Crystal  Space group  System  Functional  Remark  Static permittivity  measured
GaGe₃C₃N  Pm  fixed GaSi₃C₃N cell  r²SCAN  -  9.6  -
CdHe₂HfF₆  Fm3̄m  -  r²SCAN  -  5.7  -
KAlSeTe  I2₁2₁2₁  -  r²SCAN  -  8.6  -
Sc3In3GaN7  R3m  +1% biaxial strain in the (0001) plane  PBEsol  doubtful  61.1  -
Rh2O3(II)-type Ga₂O₃  -  -  r²SCAN  -  15.8  Ga2O3 (C2/m): static permittivity 10 (approximate)
Mg₂HfO₄  Imma  -  r²SCAN  -  12.1  -
MgBeZn₂S₄  P3m1  -  PBEsol  -  8.3  -
Sr2GeO4  I4/mmm  +1% biaxial strain in the (001) plane  r²SCAN  -  17.7  -
TiRhAs  F4̄3m  -  PBEsol  -  26.3  -
KCd2InSe2S2  Fmm2  -  r²SCAN  -  9.4  -
Cd₄Zn₂Se₅Te  Cm  -  PBEsol  doubtful  11.1  -
CaBi₂SnO₆  R3  uniaxial strain ε = +0.5% along [112̄0]  r²SCAN  -  36.9  -
K₂MgZnF₆  Fm3̄m  -  PBEsol  -  8.1  -
BaC₂  C2/m  fixed CaC₂ cell  PBEsol  doubtful: a control may not isolate what it is meant to, or may not be quite as described  9.8  -
K₂HSI  P2₁/m  -  r²SCAN  -  5.8  -
Li2O  Fm-3m  +4.5% uniaxial strain along [001]  PBEsol  -  8.1  unstrained Li2O (Fm-3m): static permittivity 6 (at 7-15 GHz, before irradiation, microwave cavity perturbation)
B3 MgSe  -  biaxially strained by +1.2% in the (111) plane  r²SCAN  -  6.8  -
K₃LiO₂  Ibam  -  PBEsol  -  11.2  -
YWN₃  R3c  pressure: 2.5 GPa  PBEsol  -  77.0  -
CdZn₅S₃Se₃  P3m1  -  PBEsol  doubtful  9.9  -
MgCd₂S₃  P3̄m1  biaxially strained by +1.5% in the (0001) plane  PBEsol  -  26.8  -
KZrPO₅  C2/c  -  r²SCAN  -  22.5  -
CsKH₂S₂  Pm  -  PBEsol  -  9.5  -
SrLaLiSSe2  Cmcm  -  PBEsol  -  15.1  -
BaSrAl₂Ga₂O₈  P3̄  -  PBEsol  -  21.3  -
Ba₂ZnH₆  P3̄m1  -  r2SCAN+D4  -  15.2  -
pyrite-type GeN2  Pa-3  -  r2SCAN+D3(BJ)  -  14.4  -
K₂CdSnS₄  C2  uniaxial strain ε = +0.8% along [010]  r²SCAN  -  8.7  -
Cd₂Mg₅S₇  R3m  -  PBEsol  -  7.4  -
CsLuO₂  P6₃/mmc  -  r2SCAN+D3(BJ)-ATM  -  16.3  -
Hf₂GeN₄  I4̄2d  uniaxial strain ε = -1.2% along [001]  PBEsol  -  31.0  -
AgBiSTe  R3m  -  PBEsol  doubtful  76.5  -